formula & space group & system & theory & remark & result \\
\hline
C substituting for Se in freestanding pentagonal-structured monolayer PdSe2 & - & - & r2SCAN+rVV10 & - & stable charge state at midgap Fermi level 0.00 e \\
the reaction CH2CH* → CH2* + CH* on Si-terminated TaSi2(10-12) & - & - & r2SCAN+rVV10//rev-vdW-DF2 & not checked against measurements; the surface itself rearranges & Δ_rE for separately adsorbed species -0.27 eV \\
wurtzite AlN doped with In (25% of all cation sites), with the dopants filling adjacent c-planes in sequence & - & stress: 0, cell: Al36In12N48, polarization switching: homogeneous, path: via layered hexagonal & r2SCAN+rVV10 & not checked against measurements & activation barrier for ferroelectric switching 387.1 meV per formula unit; total energy change on polarization reversal with the dopant configuration frozen 0.3 meV per formula unit; P_s along c (ΔP/2) 133.0 μC cm⁻² \\
In-Ga-O in the amorphous phase (In:Ga at. ratio 2:1) & - & O atom (bonded to 4 In; 2.59 Å from the defect) at interstitial H (charge -1; as H on metal; nearest metals In at 1.9 Å, In at 1.9 Å, Ga at 2.5 Å, Ga at 2.6 Å and In at 3.2 Å) & HSE06 on r2SCAN geometries & such values missed their lab check; a learned potential made the glass; usually not the lowest form at this charge; includes a lasting rearrangement of the glass & nuclear quadrupole coupling constant C_Q of ¹⁷O -1.97 MHz \\
diffusion of Ni along the fcc Al Σ5 (210)[001] symmetric tilt GB & - & - & DFT (PBEsol) & the same calculation in r2SCAN missed its lab check & ΔE_seg (reference: most stable solute site in bulk Al, negative = segregation favored) -0.99 eV \\
the aqueous cleavage of the Ge-Ge bond of GeHF2-GeH3 (a cluster model of germanium) by HF & - & 3 further explicit waters, etchant at 1 mol/L, associative path & LC-ωPBE-D3(BJ)/SMD//B3LYP-D4 & this method missed its lab check & complexation free energy at 25 °C (reactant complex minus separated reactants) 32.4 kJ mol⁻¹; G(first intermediate, adduct) − G(separated reactants) at 25 °C 26.1 kJ mol⁻¹; Gibbs free energy of the second intermediate (bond cleaved, new group on the central atom) relative to the separated reactants at 25 °C 172.0 kJ mol⁻¹; ΔG_PC relative to isolated reactants (T = 25 °C) 22.0 kJ mol⁻¹ \\
(110) surface of tungsten carrying 3.5 Br per nm² on the terrace & - & etch step *WBr2 + *Br → WBr3(g) (the W is an adatom, and takes Br from the terrace), 1.13 nm² supercell & transition-state theory on RPBE//r2SCAN+rVV10 & not checked against measurements; the products lie above the transition state & log10 of the rate constant for crossing the barrier (in s⁻¹) at 25 °C -3.5; log10 of the rate constant for crossing the barrier (in s⁻¹) at 250 °C 3.4; log10 of the rate constant for crossing the barrier (in s⁻¹) at 600 °C 7.1 \\
gaseous ZnMe(dmae)⁺ & - & doublet, rearranged, cation of: (2-dimethylaminoethoxo)(methyl)zinc & ωB97X-D3(BJ) & - & energy of zero-point vibrations 4.881 eV \\
monoclinic ZrO2, space group P21/c, with Gd on 6.25% and Nb on 6.25% of cation sites & - & 0 GPa, Zr28Gd2Nb2O64 quasirandom supercell, single configuration & HSE06 hybrid DFT & - & direction-averaged clamped-strain static permittivity 20.4; smallest eigenvalue of the static ε_r tensor at zero strain change 16.8; middle principal static relative permittivity at fixed strain 21.3; highest principal component of the static clamped-strain permittivity 23.2 \\
non-crystalline Si4O5N2 & - & one H2O molecule, lowest-energy interstitial site of one cell, centre 2.26 Å from the nearest pristine host atom, shortest contact with the host H···O 2.05 Å & r2SCAN on r2SCAN+rVV10 geometries & not checked against measurements; a learned potential made the glass; for the intact gas, which may also react with the glass & incorporation energy relative to the isolated gas species (negative if bound) -0.57 eV \\
Y/1H-MoSe2 free-standing monolayer with one Se2 double vacancy, both Se atoms of a column removed (one Y atom) & - & - & RPBE on r2SCAN+rVV10 geometries & the same calculation in r2SCAN+rVV10 missed its lab check & maximum binding energy over all sites, relative to the free atom (positive = bound) 4.06 eV; relative energy of the permeation transition state (reference: isolated atom) -1.10 eV; energy at the global minimum site vs. adatom on the pristine sheet -2.66 eV; E_TS for penetration vs. adatom on the pristine sheet 0.30 eV \\
4H-SiC & P63mc & S on Si's site, 4H polytype, charge +2, on the Si site with 4 C at 1.88 to 1.89 Å & r2SCAN meta-GGA & such values missed their lab check & initial-state contribution to the C 1s XPS binding-energy shift from the pristine crystal, averaged over 4 atoms 1.8 Å from the defect centre 2.49 eV \\
HfSi(210) surface reaction CH4* → CH3* + H* (Si-terminated slab, cell edges b < c < a) & - & - & r2SCAN+rVV10//rev-vdW-DF2 & not checked against measurements & Δ_rE for separately adsorbed species 0.59 eV \\
one He atom on free-standing monolayer h-BN with a six-atom hole (one ring) whose 6 rim atoms each carry one H & - & - & HSE06-D3(BJ) on r2SCAN+rVV10 geometries & r2SCAN+rVV10 missed its lab check on the few such cases measured & physisorption energy E_phys (negative if exothermic) -0.011 eV \\
NH3-promoted aqueous-phase hydrolysis of the In-P linkage in the In(OH)2(H2O)-PH2 cluster representing InP & - & pathway other than the lowest located, new ligand first coordinates at the metal center, 3 additional waters treated explicitly, 1 molar etchant & ωB97M-V/C-PCM//B3LYP-D4 & this method missed its lab check; the metal has fewer neighbors than in many solids, so may react far more easily than its film; the metal may hold too few waters; ωB97M-V's barriers on metals are below measured ones & ΔG‡ at 25 °C (maximum rise in G from the reactants or any prior minimum) 107.8 kJ mol⁻¹ \\
amorphous phase of In-Ga-Zn-O with 10:1:1 cation stoichiometry & - & O atom (bonded to 4 In; 2.99 Å from the defect) at an O vacancy (charge +2; the missing O was bonded to 3 In and 1 Zn; nearest metals Zn at 2.3 Å, In at 2.3 Å, In at 2.4 Å, In at 2.7 Å and Zn at 3.1 Å) & r2SCAN meta-GGA & such values missed their lab check; a learned potential made the glass & nuclear quadrupole coupling constant C_Q of ¹⁷O 2.97 MHz; quadrupolar asymmetry 0.67 \\
the gas-phase protolysis MoO2Cl2 + HCOOH → MoO2(HCOO)Cl + HCl & - & - & PBE0-D3(BJ)//ωB97X-D3(BJ) & the same calculation in ωB97M-V missed its lab check on transition metals' reaction enthalpies & enthalpy of reaction at 298 K 29.0 kJ mol⁻¹ \\
5-layer stack of MoS2 in AbA BcB CaC AbA BaB stacking & - & registry given bottom first, anions in caps & HSE06 on r2SCAN+rVV10 geometries & not checked against measurements & computed E_g 1.43 eV \\
second intermediate in the aqueous cleavage of the Si-C bond of Si(CH2SiH3)2(OH)-CH2SiH3 (a cluster model of SiC or SiCO) by HF & - & 3 further explicit waters, etchant at 1 mol/L, dissociative path; at this point: with the bond broken and nothing in its place & B3LYP-D4/C-PCM & - & interatomic distance r(Si-C) for the bond to the departing group 3.944 Å \\
NiAl(110)/O-terminated α-quartz SiO2(0001) coincidence interface with Cu substituted on Al sites & - & 1 solute per 1.74 nm², 15:8 surface unit cell match, twist angle 30°, SiO2 strain 2.9% and 0.8% & DFT (PBEsol) & not checked against measurements; an idealized interface, with no sites tried inside the SiO2; the partner has distorted & segregation energy at the most stable site, relative to a substitutional site in bulk NiAl (negative = favorable segregation) -0.11 eV \\
gas-phase reaction SiMe(NMe2)3 + HF → SiMeF(NMe2)2 + HNMe2 & - & - & ωB97M(2)//PBE0-D3(BJ) & not checked against measurements & reaction enthalpy at 298 K -92.5 kJ mol⁻¹ \\
β-gallium sesquioxide & - & O_i-Al_Ga complex, charge -1, spin 1/2, on the Ga site with 6 O at a mean 2.00 Å, about C1 symmetry, nucleus: O with 2 Ga at 1.99 to 2.00 Å and 2 O at 2.12 to 2.13 Å, part of the defect and with the most spin & HSE06 hybrid DFT & this charge is never the stable one & smallest-magnitude principal value of the ¹⁷O hyperfine tensor 71.9 MHz; ¹⁷O A-tensor eigenvalue of intermediate magnitude 72.8 MHz; ¹⁷O HFC principal value A_ii (greatest in magnitude) -276 MHz; core-polarization contribution to the ¹⁷O isotropic hyperfine coupling constant 101 MHz \\
AlF2I/γ-TiAl(110) (Al-terminated) & - & - & detailed balance with unit sticking on r2SCAN+rVV10//rev-vdW-DF2 & the same calculation in rev-vdW-DF2 missed its lab check on binding energies; the slab's lower magnetic state isn't used & log10 of the desorption rate constant in s⁻¹ at 200 °C -8.8; log10 of the desorption rate constant in s⁻¹ at 300 °C -4.2; log10 of the desorption rate constant in s⁻¹ at 400 °C -1.1 \\
amorphous InGaZnO4 with 6.9×10¹⁴ OH/cm² & - & reaction O-SiHCl2* + H2O → O-SiHCl(OH)* + HCl (co-reactant's ligand exchange; following O-H* + SiHCl3 → O-SiHCl2* + HCl; the grafted Si is bonded to one O of the surface), 1.16 nm² supercell & RPBE//r2SCAN+rVV10 & r2SCAN+rVV10 missed its lab check on barriers; a higher saddle may lie on the way; a lower path may exist; one patch of a glass that a learned potential made; the saddle covers only part of the step & barrier height referenced to the adsorbed state 1.40 eV; transition state energy with respect to the isolated reactants 1.11 eV; activation energy of the reverse reaction starting from the adsorbed products 1.11 eV \\